Computed values

HSE06 hybrid DFT gives Li substituting for Al in ScAlO3 perovskite [Pnma] (1 in 8) (remark: doubtful: the cell isn't fully relaxed) a substitution energy of 8.36 eV.
HSE06 hybrid DFT predicts that the (11-20) surface plane of Cu<sub>6</sub>Al [R-3m, rhombohedral] (5.2 Å thick film) has a calculated band gap of 0.00 eV.
r2SCAN meta-GGA gives a Cu_{Ni} center in 2H-BaNiO3 [P63/mmc] (1 of 6 replaced) a substitution energy of 2.41 eV.
LDA+U gives a ruthenium-on-germanium substitution in CaIrO3-type MgGeO<sub>3</sub> (1-in-6 replacement) (remark: doubtful: differences from other cells or methods may come from unequal k-meshes, smearings or other settings) a largest spin moment on one atom of 1.320 μB.
r2SCAN+rVV10 predicts that PbBi2Te2Se2 [P2/m] has a mean distance from Te to its 3 nearest neighbours of 3.105 Å and a mean distance from Se to its 3 nearest neighbours of 3.000 Å.
HSE06 hybrid DFT predicts that neutral antisite arsenic on the magnesium sublattice (12-fold site) in MgPd<sub>4</sub>As<sub>2</sub> [P1, triclinic] (28-atom simulation cell) has a density of states within about 0.4 eV of the Fermi level of 0.313 states/eV per atom.
r2SCAN meta-GGA gives a neutral La-on-Ru antisite in LiLa2RuO6 [P21/c] (40-atom cell) (remark: not the ground state) a net spin moment of the cell of 7 μB.
HSE06 hybrid DFT predicts that the (100) surface plane of MgRh<sub>2</sub>Zn<sub>2</sub> [P4/mbm, tetragonal] (3.4 Å thick film) has a density of states within about 0.2 eV of the Fermi level of 0.261 states/eV per atom.
HSEsol predicts that a boron-on-nitrogen substitution (next to 4 Ti and 2 Zr) in ZrTi<sub>3</sub>N<sub>4</sub> [I4/mmm, tetragonal] (1-in-16 replacement) has a density of states within about 0.4 eV of the Fermi level of 0.273 states/eV per atom.
r2SCAN meta-GGA predicts that Y<sub>3</sub>Sb<sub>2</sub>Se [P-3m1, trigonal] has a density of states within about 0.2 eV of the Fermi level of 0.305 states/eV per atom.
r2SCAN meta-GGA predicts that the (100) surface plane of CaO<sub>2</sub> [Pna2<sub>1</sub>, orthorhombic] (3.5 Å thick film) has an electron affinity of 2.12 eV.
revTPSS predicts that Cu3NiTeSe3 [R3m] has a calculated band gap of 0.00 eV.
DFT (PBEsol) predicts that Pt<sub>3</sub>Pd<sub>13</sub> [Amm2, orthorhombic] has a density of states within about 0.4 eV of the Fermi level of 1.654 states/eV per atom.
GAM gives a neutral K vacancy in KInSbH [R3m] (52-atom cell, from the pure elements) (remark: doubtful: it includes the strain energy of another functional's geometry) a defect formation energy of 1.41 eV.
DFT (PBEsol) predicts that the (001) surface plane of Pd<sub>4</sub>Cu<sub>3</sub>Sn<sub>2</sub> [C2/m, monoclinic] (15.9 Å thick film) has a work function of 4.52 eV.
HSE06 hybrid DFT predicts that the (10-10) surface plane of PtCu<sub>2</sub> [P-3m1, trigonal] (11.6 Å thick film) has a calculated band gap of 0.00 eV.
DFT (PBEsol) gives a neutral strontium monovacancy in SrCo<sub>2</sub>Zn<sub>3</sub> [P6/mmm, hexagonal] (36 atoms per supercell, pure elements as reference) (remark: doubtful) a defect formation energy of 2.63 eV.
BEEF-vdW predicts that Sc<sub>2</sub>TaNbO<sub>8</sub> [P2, monoclinic] (remark: doubtful: it includes the strain energy of another functional's geometry) has an energy of mixing from ScTaO4 and ScNbO4 in the Pnc2 structure of 1.141 meV/atom.
DFT-LDA gives a phosphorus-on-nitrogen substitution (site 3 of 3) in WMo<sub>4</sub>N<sub>5</sub> [P-6m2, hexagonal] (1-in-20 replacement) a density of states within about 0.4 eV of the Fermi level of 0.534 states/eV per atom.
MACE-MPA-0 (machine-learned potential) predicts that the (010) surface plane of Sr<sub>2</sub>ZnGa<sub>2</sub> [C2/m, monoclinic] (4.7 Å thick film) has a surface energy of 0.55 J/m².
r2SCAN+SOC predicts that a zirconium-on-hafnium substitution (site 3 of 3) in Hf<sub>3</sub>Ti<sub>3</sub>C<sub>2</sub>N<sub>4</sub> [P3m1, trigonal] (1-in-12 replacement) has a density of states within about 0.4 eV of the Fermi level of 0.313 states/eV per atom.
DFT (PBEsol) predicts that a neutral As vacancy (site 1 of 6) in Al7As6Sb [R3m] (42-atom cell) (remark: doubtful) has a net spin moment of the cell of 0.375 μB and a largest spin moment on one atom of 0.021 μB.
DFT (PBEsol) predicts that a neutral Sn-on-Ge antisite (site 2 of 5) in SnSi4Ge5 [Imm2] (30-atom cell) has a calculated widest gap near the Fermi level of 0.243 eV and a calculated gap between filled and empty levels of 0.243 eV.
HSE06 hybrid DFT gives a neutral hydrogen interstitial defect in NaBiHf<sub>2</sub>O<sub>6</sub> [R3, rhombohedral] (40 atoms per supercell, pure elements as reference) a defect formation energy of 1.62 eV.